Computed values

We ran DFT-r2SCAN on the (01-11) surface of SiB3CP3 (space group P3m1, #156) (remark: may be polar) and found that its specific surface energy is 2.19 J/m^2. We ran DFT-r2SCAN on the (101) surface of LiAl2PN4 (space group I-42m, #121) (alt. termination) and found that its specific surface energy is 2.30 J/m^2.